Calculated properties

When the 119Sn Mössbauer spectrum of Ho3Cu4Sn4 in Immm is calculated with r2SCAN, the site-averaged isomer shift δIS (CaSnO3 or SnO2 reference) is 1.66 mm/s.

When Ti2Co5GaB2 in #127 is calculated with r2SCAN, the Co–B nearest-neighbor distance is 2.03 Å, the Co–Ga nearest-neighbor distance is 2.44 Å and the Ti–B nearest-neighbor distance is 2.44 Å.

We ran r2SCAN+rVV10 on Rb3NaPa2Te6 in #12 and found that its distance to the convex hull is 0.0 meV per atom, its energy of cohesion is 3.95 eV/atom, its crystallographic density Dx is 5.42 g/cc and its E_form (SOC) is -1.245 eV/atom.

When HgMnS2 in R-3m is calculated with r2SCAN, the me* in the ab plane is 0.52 m_0 and the electron effective mass along [001] is 21 m_0.

We ran r2SCAN+rVV10 on LiCeYS4 in #74 and found that its theoretical minimum direct band gap is 1.38 eV.

When Zr2RuSi2 in #12 is calculated with r2SCAN, the ⟨q_Bader⟩(Zr) is 1.48 e, the ⟨q_Bader⟩(Ru) is -1.37 e and the ⟨q_Bader⟩(Si) is -0.79 e.

When Ca2Au6In in #164 is calculated with r2SCAN, the interband imaginary permittivity ε″ at 3 eV is 4.9 and the interband imaginary permittivity ε″ at 5 eV is 5.9.

We ran r2SCAN on ScAlTeO6 in P-31c and found that its 3d orbital population per Sc atom (occupied states) is 1.0, its Sc 3d-band center vs. VBM (occupied states) is -2.81 eV, its 3p orbital population per Al atom (occupied states) is 0.6, its Al 3p-band center vs. VBM (occupied states) is -3.67 eV, its 5s orbital population per Te atom (occupied states) is 0.7 and its Te 5s-band center vs. VBM (occupied states) is -9.11 eV.